SiI₂CH₂CHCH₂ on the mixed cobalt/silicon-terminated CoSi (100) surface | rev-vdW-DF2 (remark: a pose with a barely broken bond is lower; some starts fell apart, so it may be short-lived) | shortest bond from adsorbate C to surface Co 2.02 Å | shortest bond from adsorbate Si to surface Co 2.20 Å | shortest bond from adsorbate I to surface Co 2.65 Å | longest C-C bond length within the adsorbate 1.52 Å | C-Si bond length within the adsorbate 1.93 Å | longest Si-I bond length within the adsorbate 2.78 Å
CH₃NC on the mixed aluminum/cobalt-terminated CoAl (110) surface | rev-vdW-DF2 | shortest bond from adsorbate C to surface Co 1.77 Å | shortest bond from adsorbate C to surface Al 2.52 Å | shortest bond from adsorbate N to surface Co 2.03 Å | longest C-N bond length within the adsorbate 1.44 Å | C-H bond length within the adsorbate 1.10 Å
CHNH₂* on Co(0001) | rev-vdW-DF2 | shortest bond from adsorbate C to surface Co 1.89 Å | shortest bond from adsorbate N to surface Co 2.06 Å | C-H bond length within the adsorbate 1.15 Å | C-N bond length within the adsorbate 1.42 Å | N-H bond length within the adsorbate 1.02 Å